First-principles data

When a Pb-for-Nb substitution in tetragonal RhNb [P4/mmm, #123] (1 out of 16) is calculated with WC, the D(E) averaged from about 0.4 eV below to about 0.4 eV above E_F is 0.822 states/eV per atom.
We ran r2SCAN meta-GGA on rhombohedral CuNiBa2 [R3m, #160] and found that its D(E) averaged from about 0.4 eV below to about 0.4 eV above E_F is 0.815 states/eV per atom.
When Co3Ni4Cu [P2/m] is calculated with HSE06 hybrid DFT, the D(E) averaged from about 0.4 eV below to about 0.4 eV above E_F is 0.279 states/eV per atom, the spin polarization ratio near the Fermi energy is -25.03 % and the maximum site-projected spin moment is 2.136 Bohr magnetons.
When a neutral K vacancy defect in cubic TaHfK2O6 [Fm-3m, #225] (40-atom host supercell) is calculated with OFR2, the D(E) averaged from about 0.4 eV below to about 0.4 eV above E_F is 0.559 states/eV per atom.
We ran vdW-DF3-opt2 on tetragonal La8Sb5Te [I-4, #82] and found that its D(E) averaged from about 0.4 eV below to about 0.4 eV above E_F is 0.940 states/eV per atom.
When a Lu-for-Mo substitution in β-molybdenum digermanide (1 out of 9) is calculated with GGA-PBEsol, the D(E) averaged from about 0.4 eV below to about 0.4 eV above E_F is 0.303 states/eV per atom.
We ran GGA-PBEsol on a Ga-for-In substitution in tetragonal InPd4Mn3 [I4/mmm, #139] (1 out of 4) and found that its D(E) averaged from about 0.4 eV below to about 0.4 eV above E_F is 0.410 states/eV per atom, its spin polarization ratio near the Fermi energy is 0.61 %, its net spin magnetization integrated over the cell is 0.108 Bohr magnetons and its maximum site-projected spin moment is 3.891 Bohr magnetons.
We ran r2SCAN+rVV10 on a neutral In vacancy (site 2 of 4) in In3Se2S2 [R3m] (28-atom cell) and found that its D(E) averaged from about 0.4 eV below to about 0.4 eV above E_F is 0.151 states/eV per atom.
When trigonal WNb3CN3 [P3m1, #156] is calculated with SOGGA, the D(E) averaged from about 0.4 eV below to about 0.4 eV above E_F is 0.182 states/eV per atom.
We ran GGA-PBEsol on a neutral Ge vacancy in La2Rh3Ge [R-3m] (24-atom cell) and found that its D(E) averaged from about 0.4 eV below to about 0.4 eV above E_F is 0.489 states/eV per atom.
We ran r2SCAN+SOC on a Nb-for-Ta substitution (site 1 of 2) in trigonal ordered TaW0.5Mo0.5C2 [P3m1, #156] (1 out of 8) and found that its D(E) averaged from about 0.4 eV below to about 0.4 eV above E_F is 0.464 states/eV per atom.
When Hf6CN2 [P-31m] is calculated with MVS, the D(E) averaged from about 0.4 eV below to about 0.4 eV above E_F is 0.592 states/eV per atom.
We ran BEEF-vdW on rhombohedral SnIn3Au3 [R-3, #148] and found that its D(E) averaged from about 0.4 eV below to about 0.4 eV above E_F is 0.396 states/eV per atom.
When a Fe-for-Co substitution in tetragonal Al5CoIr4 [P4/mmm, #123] (1 out of 4) is calculated with r2SCAN meta-GGA (remark: doubtful), the D(E) averaged from about 0.4 eV below to about 0.4 eV above E_F is 0.176 states/eV per atom, the spin polarization ratio near the Fermi energy is 22.45 %, the net spin magnetization integrated over the cell is 1.421 Bohr magnetons and the maximum site-projected spin moment is 1.001 Bohr magnetons.
When neutral antisite Rh on the Co sublattice in tetragonal CoRhY2C [P4/mmm, #123] (30-atom host supercell) is calculated with GGA-PBEsol, the D(E) averaged from about 0.4 eV below to about 0.4 eV above E_F is 0.618 states/eV per atom.
When a Pd-for-Ir substitution (site 3 of 4) in tetragonal Ir9ZrHf2 [P4/mmm, #123] (11.1% Pd substitution) is calculated with HSE06 hybrid DFT, the D(E) averaged from about 0.4 eV below to about 0.4 eV above E_F is 0.455 states/eV per atom.
When YLu7C3N [Cm] is calculated with HSE12s, the D(E) averaged from about 0.4 eV below to about 0.4 eV above E_F is 0.386 states/eV per atom.
We ran GGA-PBEsol on a Cd-for-Pd substitution in tetragonal PdPt5 [P4/mmm, #123] (1 out of 4) and found that its D(E) averaged from about 0.4 eV below to about 0.4 eV above E_F is 1.438 states/eV per atom.
We ran r2SCAN meta-GGA on 211 MAX phase vanadium aluminium carbide and found that its D(E) averaged from about 0.4 eV below to about 0.4 eV above E_F is 0.528 states/eV per atom.
We ran HSE03 on rhombohedral ordered Sn0.25Ge0.75 [R-3m, #166] and found that its D(E) averaged from about 0.4 eV below to about 0.4 eV above E_F is 0.042 states/eV per atom.
When an Al-for-Mn substitution in rhombohedral lanthanum cobalt manganese oxide (1 out of 4) is calculated with r2SCAN+rVV10, the D(E) averaged from about 0.4 eV below to about 0.4 eV above E_F is 0.216 states/eV per atom, the spin polarization ratio near the Fermi energy is -85.51 %, the net spin magnetization integrated over the cell is 22 Bohr magnetons and the maximum site-projected spin moment is 2.781 Bohr magnetons.
We ran TM on a Cd-for-Cu substitution in monoclinic Cu2YO4 [C2/c, #15] (1 out of 8) and found that its D(E) averaged from about 0.4 eV below to about 0.4 eV above E_F is 0.261 states/eV per atom, its spin polarization ratio near the Fermi energy is 10.70 %, its net spin magnetization integrated over the cell is 1.95 Bohr magnetons and its maximum site-projected spin moment is 0.485 Bohr magnetons.
We ran HSE06 hybrid DFT on Mo substituting for W (site 1 of 3) in W2N3 [Cm] (1 in 12) (remark: doubtful: the average over energy may be far from the value at the Fermi level itself, and can even change the other way) and found that its D(E) averaged from about 0.4 eV below to about 0.4 eV above E_F is 0.040 states/eV per atom.
When tetragonal AlFe8 [I4/mmm, #139] is calculated with HSEsol, the D(E) averaged from about 0.4 eV below to about 0.4 eV above E_F is 0.387 states/eV per atom, the spin polarization ratio near the Fermi energy is -47.20 % and the maximum site-projected spin moment is 2.978 Bohr magnetons.
We ran HLE17 on a Hf-for-Zr substitution in cubic CuRhZrMg [F-43m, #216] (1 out of 8) and found that its D(E) averaged from about 0.4 eV below to about 0.4 eV above E_F is 0.806 states/eV per atom.
We ran mBEEF on NbAlF5 [C2/m] (remark: doubtful: the average over energy may be far from the value at the Fermi level itself, and can even change the other way) and found that its D(E) averaged from about 0.4 eV below to about 0.4 eV above E_F is 0.749 states/eV per atom.
When hexagonal Al2Cu3Ti [P6_3/mmc, #194] is calculated with DFT-LDA, the D(E) averaged from about 0.4 eV below to about 0.4 eV above E_F is 0.471 states/eV per atom.
When an As-for-Ge substitution in cubic TaGe [P2_13, #198] (1 out of 16) is calculated with HSE06 hybrid DFT, the D(E) averaged from about 0.4 eV below to about 0.4 eV above E_F is 0.263 states/eV per atom.
We ran DFT-LDA on hexagonal W3V2N5 [P-6m2, #187] and found that its D(E) averaged from about 0.4 eV below to about 0.4 eV above E_F is 0.397 states/eV per atom.
We ran LDA (VWN) on a Si-for-Sn substitution in D019 SnFe3 (25% Si substitution) and found that its D(E) averaged from about 0.4 eV below to about 0.4 eV above E_F is 0.921 states/eV per atom, its spin polarization ratio near the Fermi energy is -33.95 %, its net spin magnetization integrated over the cell is 26.14 Bohr magnetons and its maximum site-projected spin moment is 2.238 Bohr magnetons.
When a neutral Fe vacancy in LaFe2Ga9 [P6/mmm] (24-atom cell) is calculated with WC, the D(E) averaged from about 0.4 eV below to about 0.4 eV above E_F is 0.431 states/eV per atom.
When tetragonal Al5CoNb [P4/mmm, #123] is calculated with r2SCAN meta-GGA, the D(E) averaged from about 0.4 eV below to about 0.4 eV above E_F is 0.452 states/eV per atom.